r²SCAN with HSE06 band edges run on Mo3Nb on amorphous ZrO2 (remark: a learned potential made the glass; doubtful) finished: E_F − E_v at the interface = 3.95 eV
r²SCAN with HSE06 band edges run on HfO2–LuPt interface (remark: a learned potential made the glass; doubtful) finished: E_F − E_v at the interface = 4.33 eV